First-principles data

- isolated Ir adatom on H-covered Ru(0001) (1 ML H, fcc sites): RPBE (remark: the same calculation in r2SCAN+rVV10 missed its lab check on barriers; the adatom is metastable, as it's lower once it enters or rearranges the surface; it may sink or react before it hops) lowest hopping diffusion barrier 1.103 eV
- a-HfO$_2$ slab with 6.7 surface OH per nm², reaction O-H* + Hf(MeCp)2Me(OMe) → O-Hf(MeCp)2Me* + MeOH (Hf(MeCp)2Me(OMe) = methoxo(methyl)bis(methylcyclopentadienyl)hafnium) at a full inhibitor layer of butylphosphonic acid (bound by BuPO3H2 + OH* → PC4H10O3* + H2O; 3.3 per nm²), less one molecule per cell,, A = 1.19 nm², P = 10 Pa: transition-state theory on HSE06-D3(BJ)//r2SCAN+rVV10 (remark: not checked against measurements; a product has no bond to the surface, and might desorb; from a constrained structure, not a true saddle; one patch of a glass that a learned potential made; with estimated vibrations) log₁₀ of the net reaction rate per surface site (s⁻¹) at 150 °C, side reactions ignored -1.9, log₁₀ of the net reaction rate per surface site (s⁻¹) at 250 °C, side reactions ignored -1.8, log₁₀ of the net reaction rate per surface site (s⁻¹) at 350 °C, side reactions ignored -2.2
- clean W(110) surface, reaction [O]* + Mo(CO)6 → [O]Mo(CO)5* + CO at a full inhibitor layer of CF3COOH (bound by CF3COOH → C2OF3* + O* + ½ H2; 3.4 per nm²), A = 1.48 nm², P = 10 Pa: transition-state theory on optB88-vdW//r2SCAN+rVV10 (remark: not checked against measurements; no saddle was found; the products lie above the transition state; with estimated vibrations) log₁₀ of the net reaction rate per surface site (s⁻¹) at 150 °C, side reactions ignored -8.8, log₁₀ of the net reaction rate per surface site (s⁻¹) at 250 °C, side reactions ignored -6.7, log₁₀ of the net reaction rate per surface site (s⁻¹) at 350 °C, side reactions ignored -5.4
- gas-phase reaction HfCl4 + Si(NH2)4 → Hf(NHSi(NH2)3)Cl3 + HCl, second reactant: a molecular model of an amino group; surface modeled: silicon nitride: PW6B95-D3(BJ)//ωB97X-D3(BJ) (remark: not checked against measurements; the pair has a much lower bound form, so the molecule may stay on the site instead; the new group bends back onto the metal, which a surface may not allow) Δ$_r$H(298 K) -4.9 kJ/mol
- Tl$_2$Pd$_3$Se$_2$ [R$\bar{3}$m], r2SCAN lattice parameters and atomic positions: LAK ρ₀λ product along a (constant mean free path approximation) 23.1 ×10⁻¹⁶ Ω m², product of bulk resistivity and electron mean free path for current along c, with constant mean free path 25.8 ×10⁻¹⁶ Ω m², ρ·λ (constant-MFP model, with ρ taken as 3/Tr σ) 24.0 ×10⁻¹⁶ Ω m²
- *Ta(CH$_3$)Cl$_2$ → *TaCl$_2$ + *CH$_3$ on the Al-terminated (110) facet of Al$_3$Ta: harmonic transition-state theory on RPBE//rev-vdW-DF2 200 °C forward rate constant, log10(k/s⁻¹) 8.6, 300 °C forward rate constant, log10(k/s⁻¹) 9.5, 400 °C forward rate constant, log10(k/s⁻¹) 10.1, lg(k$_{rev}$/s⁻¹) at 300 °C, site-normalised, unit coverages 6.8
- Ca-substituted polar orthorhombic Hf$_{0.5}$Zr$_{0.5}$O$_2$ with Ca on 3.12% of cation sites and 1.56% of the O sites vacant to compensate it, film constrained in plane to the (111) net of the polar phase, biaxially strained by +3%, own lowest-energy orientation, alloy modeled by one Zr$_{16}$Hf$_{15}$CaO$_{63}$ SQS: HSE06 on r2SCAN+rVV10 geometries (remark: not checked against measurements) calculated bandgap (counting any defect levels) 5.16 eV
- ordered InAs$_{0.25}$P$_{0.75}$ [P$\bar{4}$3m], Na$_\text{i}$, atomically ordered alloy: r2SCAN+rVV10 with HSE06 band edges + a hydrogenic model with r2SCAN's band mass (remark: a lower state may be missing) (1+/0) donor level above the valence band 1.14 eV, (1+/0) donor level below the conduction band 0.01 eV
- AlCl₃/diamond(111) with 1 ML of H atop the surface C atoms, molecularly adsorbed at 1.14 per nm²: rev-vdW-DF2//r2SCAN+rVV10 (remark: not checked against measurements) adsorption energy relative to ½ Al$_2$Cl$_6$ 0.22 eV
- aqueous conversion of [NbO(NH2OH)(OH)3(H2O)] (distorted octahedral, singlet, ligand bound by 1 O on N, protonated at amine N) to [NbO(NH2O)(OH)2] (trigonal bipyramidal, singlet, ligand bound by 1 O on N and 1 amine N), balanced by liquid water; ligand, in any protonation state: hydroxylamine: LC-ωPBE-D3(BJ)/SMD//B3LYP-D4 with no outer waters (remark: not checked against measurements) standard Gibbs energy change at 25 °C -13.3 kJ/mol
- Si-Si bond breaking in Si(OSiH$_3$)(SiH$_3$)$_2$-SiH$_3$ (cluster model of Si with a native oxide overlayer, etchant: HF$_2$⁻, solvent: water), adduct-free direct pathway, 1 M etchant, 3 added explicit waters: LC-ωPBE-D3(BJ)/SMD//B3LYP-D4 (remark: this method missed its lab check; B3LYP-D4 and ωB97M-V disagree, so the saddle may be misplaced; a lower path may exist) largest free energy barrier at 25 °C measured from the reactants or any preceding minimum 120.6 kJ/mol, decadic logarithm of the Eyring–Polanyi rate per bond in s⁻¹ at 25 °C with etchant at 1 mol dm⁻³ -8.3
- LuPdIn [P-62m]: PBEsol (remark: not checked against measurements) EPC constant λ 0.500, electron–phonon transport coupling parameter λ$_{tr}$ for current along a 0.493, transport electron-phonon coupling constant λ$_{tr}$ along c 0.606, ω$_{log}$ 9.01 meV
- fully strained (unrelaxed in-plane) epitaxial Pt layer on Ta(110): RPBE (remark: the same calculation in r2SCAN+rVV10 missed its lab check on wetting) formation energy per atom of monolayer 1 relative to the unstrained bulk metal (negative = wetting) -1.35 eV, incremental formation energy per atom of layer 2 vs. unstrained bulk metal 0.35 eV, incremental formation energy per atom of layer 3 vs. unstrained bulk metal 0.21 eV, surface energy change Δγ at 1 ML, with the film metal referenced to its bulk -2.74 J m-2, first-layer binding energy per atom with respect to isolated gas-phase atoms (positive if bound) 6.18 eV, E$_{buried}$ − E$_{overlayer}$ per film atom, for the first monolayer under the top substrate layer 0.75 eV
- surface reaction CH$_3$CCH_ads → CH$_2$CCH_ads + H_ads on single-crystal Cu(111): harmonic transition-state theory on rev-vdW-DF2 (remark: this method missed its lab check on barriers) 200 °C forward rate constant, log10(k/s⁻¹) -0.6, 300 °C forward rate constant, log10(k/s⁻¹) 1.7, 400 °C forward rate constant, log10(k/s⁻¹) 3.4, lg(k$_{rev}$/s⁻¹) at 300 °C, site-normalised, unit coverages 7.1, log10 of the reactive sticking probability at 300 °C -3.5
- electron-induced dipolar dissociation of gaseous TiCl$_3$(NH$_2$) into TiCl$_3$⁺ and NH$_2$⁻: PBE0-D3(BJ)//ωB97X-D3(BJ) (remark: not checked against measurements) thermodynamic threshold energy at 0 K 11.72 eV
- gas-phase reaction GaMe2(OSiMe3) → GaMe2 + OSiMe3: ωB97M-V//PBE0-D3(BJ) (remark: not checked against measurements) ΔH$_{diss}$(298 K) of the bond 469.1 kJ/mol, Gibbs free energy change of the reaction at 298 K and 1 bar 419 kJ/mol, Gibbs free energy change of the reaction at 500 K and 1 bar 382 kJ/mol, Gibbs free energy change of the reaction at 700 K and 1 bar 346 kJ/mol
- hydroxylated α-cristobalite SiO$_2$(101) with 4.9 single silanols per nm², reaction O-MoCl4* + AlHMe2 → O-MoHCl3* + AlMe2Cl (ligand swap with a co-reactant; following O-H* + MoCl5 → O-MoCl4* + HCl; the grafted Mo is bonded to one O of the surface), in-plane supercell area 1.63 nm²: r2SCAN+rVV10 transition-state interatomic distance of the Mo–H bond made in the reaction 1.71 angstrom, transition-state interatomic distance of the Al–Cl bond made in the reaction 3.01 angstrom, TS bond length of the H–Al bond that is cleaved 1.97 angstrom, TS bond length of the Mo–Cl bond that is cleaved 2.32 angstrom, lower bound on the size of the imaginary frequency along the reaction coordinate at the TS 58 cm⁻¹
- fivefold site of ScF$_3$(100), reaction Sc(Me2amd)2* + F* + H(Me2amd)(g) → Sc(Me2amd)3* + HF(g) (Me2amd = N,N'-dimethylacetamidinate) at a top Sc atom (originally bonded to 5 F), 1.62 nm² slab cell: r2SCAN+rVV10 (remark: not checked against measurements; a state may be metastable; crowded by its periodic images; includes a rearrangement of the surface) reaction energy for uptake of the ligand 0.75 eV
- layer of F adatoms on the (111) surface of Pt, slab cell with a surface area of 1.29 nm²: rev-vdW-DF2 (remark: at best metastable in rev-vdW-DF2; may be far too high, as forms that rebuild the surface were set aside) WF at 19.4 per nm² 9.12 eV, Bader net charge per adsorbed species (mean) at 19.4/nm² -0.41 e
- clean RuAl(110) surface after uptake of 16.0 O atoms/nm², removal of one surface atom as RuO4(g), 1.00 nm² slab cell: rev-vdW-DF2//r2SCAN+rVV10 (remark: not checked against measurements; a rebuilt layer, which a real surface needn't reach; an upper bound; r2SCAN+rVV10's magnetism here may be an artefact) ΔE$_{rem}$ (minimum over sites found, any ligands supplied by the surface) 17.43 eV
- GaN (gallium nitride), F$_\text{N}$-H$_\text{i}$ complex, ground-state configuration in each charge state: DD-r2SCAN (remark: the pair may not be bound; not checked against measurements) trace of the relaxation volume tensor for q = +3, E$_F$ at the VBM 12.3 Å^3, relaxation volume in charge state +3 with the Fermi level at the conduction band minimum 30.4 Å^3, formation energy shift per percent of tensile biaxial (001) strain, q = +3, at E$_F$ = E$_V$ -322 meV/%, rate of change of the formation energy with uniaxial-stress tensile strain along [100], q = +3, Fermi energy at the valence band edge, lowest value over orientations -129 meV/%, maximum strain derivative of the defect formation energy over orientations, uniaxial tension along [100], charge state +3, Fermi level at the VBM -93 meV/%
- amorphous In-Ga-Zn oxide (In:Ga:Zn = 1:4:1), O atom (neighbours Ga at 1.78 Å (which has 3 O), Ga at 1.90 Å (5 O), In at 2.20 Å (5 O); 2.95 Å from the defect) at an O vacancy (charge +1; the missing O was bonded to 1 In and 2 Ga; nearest metals Ga at 1.5 Å, Ga at 1.8 Å, In at 2.2 Å, Ga at 3.4 Å and In at 3.4 Å): HSE06 on r2SCAN geometries (remark: a learned potential made the glass; this form is never the stable one in HSE06) s-projected atomic spin population (PAW sphere) 0.004 electrons, α minus β p-electron population in the atom's PAW sphere 0.070 electrons
- an adlayer of CH3C on Co/Si-terminated CoSi2(110), 1.21 nm² cell: rev-vdW-DF2 (remark: not checked against measurements; the surface itself rearranges) mean reaction energy per adsorbate for forming the adlayer from CH$_4$(g) and H$_2$(g), at 8.2 nm⁻² 1.99 eV, mean reaction energy per adsorbate for forming the adlayer from CH$_4$(g) and H$_2$(g), at 9.9 nm⁻² 2.18 eV
- Si-terminated IrSi(011) slab with Pt substituted at one Si site 4.5 Å below the surface, b < a < c setting: rev-vdW-DF2 (remark: a whole plane shifted sideways, so it may depend on the slab's size) vertical position of Pt above the clean surface's outermost atoms -4.44 angstrom, off-center displacement of Pt 0.59 angstrom, distance between Pt and the closest Ir atom 2.56 angstrom, distance between Pt and the closest Si atom 2.69 angstrom, Pt Bader charge -0.26 e, largest atomic displacement in the host lattice 0.74 angstrom
- gas-phase dissociative ionization e⁻ + SiH(NHtBu) → SiH + NHtBu⁺ (rearranged) + 2 e⁻: CCSD(T)//ωB97X-D3(BJ) (remark: not checked against measurements) thermodynamic threshold energy at 0 K 9.38 eV
- amorphous In-Ga-Zn-O (In:Ga:Zn = 5:1:6), In atom (bonded to 5 O; to 6 O without the defect; 3.30 Å from the defect) at an O vacancy (charge 0; the missing O was bonded to 2 In and 1 Ga; nearest metals Ga at 1.5 Å, In at 1.8 Å, Zn at 3.2 Å, In at 3.3 Å and Zn at 3.4 Å): LAK on r2SCAN geometries (remark: such values missed their lab check, which had only other elements; a learned potential made the glass; includes a lasting rearrangement of the glass) ¹¹⁵In NQCC (C_Q) -288 MHz
- elementary step CNC(CH₃)NC* + O* → CNC(CH₂)NC* + OH* on Rh(111): harmonic transition-state theory on optB88-vdW//rev-vdW-DF2 (remark: the same calculation in rev-vdW-DF2 missed its lab check on barriers) log10 k$_{fwd}$ (s⁻¹ per site, unit coverages) at 200 °C -3.2, log10 k$_{fwd}$ (s⁻¹ per site, unit coverages) at 300 °C -0.5, log10 k$_{fwd}$ (s⁻¹ per site, unit coverages) at 400 °C 1.4, lg(k$_{rev}$/s⁻¹) at 300 °C, site-normalised, unit coverages 8.2
- Si(100)-(2×1), with one H on each dimer atom, reaction Si-H* + SiH3(NSi2H6) → Si-NSi2H6* + SiH4 (ligand's swap with surface hydrogen), 1.18 nm² cell: HSE06-D3(BJ)//r2SCAN+rVV10 (remark: not checked against measurements) E(pre-reaction complex) − E(surface) − E(gas-phase reactant) -0.64 eV, reaction energy after byproduct desorption, relative to the separated reactants -0.34 eV, reaction energy from isolated reactants to adsorbed products (before desorption) -0.58 eV, energy of desorption of the volatile reaction product 0.24 eV
- amorphous Si3N4 with 4.3 NH2 and 4.3 NH per nm², tetrakis(dimethylamido)hafnium adsorbed on a full inhibitor layer of trichloro(propyl)silane (bound by Si(nPr)Cl3 + H* → SiC3H7Cl2* + HCl; 2.6 per nm²), less one molecule per cell,, 1.16 nm² cell: transition-state theory on ωB97M-V//r2SCAN+rVV10 (remark: not checked against measurements; a better pose may have been missed; one patch of a glass that a learned potential made; the slab has a lower form; with estimated vibrations) log10 of the molecular desorption rate constant in s⁻¹ at 150 °C 11.9
- (111)-oriented Rh$_2$Si surface [Pnma], outer planes as cut: Rh/Rh/Rh/Rh at depths of 0.0/0.2/0.4/0.5 Å, axes: 5.5 × 3.9 × 7.4 Å: r2SCAN+rVV10//rev-vdW-DF2 (remark: not checked against measurements) surface energy σ (at mid-range chemical potentials) 3.09 J m-2
- HfSiO$_4$ (hafnium silicate) [I4$_1$/amd], V$_\text{O}$-V$_\text{Si}$ complex, charge -2, atom: O with 2 Hf at 1.92 to 1.99 Å, 1.7 Å from the defect: HSE06 ΔSCF on r2SCAN geometries (remark: such values missed their lab check) O 1s XPS chemical shift relative to the defect-free host -3.10 eV
- amorphous In-Ga-Zn-O (In:Ga:Zn = 1:1:2), In atom (neighbours O at 2.04, 2.12, 2.13, 2.30, 2.36 and 2.38 Å; nearest metal Zn at 2.99 Å; 3.72 Å from the defect) at an O vacancy (charge +1; the missing O was bonded to 1 In and 3 Zn; nearest metals Zn at 1.9 Å, In at 1.9 Å, Zn at 2.3 Å, Zn at 2.5 Å and Zn at 3.5 Å): LAK on r2SCAN geometries (remark: not checked against measurements; a learned potential made the glass; the isotropic part lacks core polarization; this form is never the stable one in HSE06) isotropic part of the ¹¹⁵In hyperfine tensor 11.6 MHz, principal value of A(¹¹⁵In) with the smallest magnitude 10.1 MHz, intermediate-magnitude principal value of the ¹¹⁵In hyperfine tensor 10.7 MHz, largest-magnitude principal value of the ¹¹⁵In hyperfine tensor 14.0 MHz